Simulation summary

With optB88-vdW, we obtain for SrMgGe3 (Cmcm) (remark: doubtful: it includes the strain energy of another functional's geometry) a ΔEf of -0.4 eV per atom.

With PET-OMat-S (machine-learned potential), we obtain for In4Al2P3Sb2As (R3) a ΔEf of -0.2 eV per atom.

With DFT-HSE06, we obtain for Pd6CuAl2 (Fmmm) (remark: doubtful: it includes the strain energy of another functional's geometry) a ΔEf of -0.8 eV per atom.

Calculations on Hf3Si (I-4) with SevenNet-l3i5 (machine-learned potential) yield a ΔEf of -0.5 eV per atom.

Calculations on ordered Cd0.8Hg0.2Se (I-4m2) with DFT-PBEsol yield a ΔEf of -0.5 eV per atom.

With optB86b-vdW, we obtain for Mg2Cu3Ga (P6_3/mmc) (remark: doubtful: it includes the strain energy of another functional's geometry) a ΔEf of -0.2 eV per atom.

With rVV10, we obtain for HfZrTiS2Se4 (P-1) a ΔEf of -1.3 eV per atom.

Calculations on Bi3AsTe3 (P2_1/m) with DFT-HSE06 (remark: doubtful: it includes the strain energy of another functional's geometry) yield a ΔEf of -0.1 eV per atom.

With DFT-PBEsol, we obtain for SrSbO3 (C2/m) a ΔEf of -2.1 eV per atom.

With SevenNet-l3i5 (machine-learned potential), we obtain for Sr4NbSb3O14 (Cm) a ΔEf of -2.2 eV per atom.

Calculations on Zr2Mo3WO16 (P1) with DFT-r2SCAN yield a ΔEf of -2.6 eV per atom.

With DFT-r2SCAN, we obtain for ScBi3S6 (R-3) a ΔEf of -0.8 eV per atom.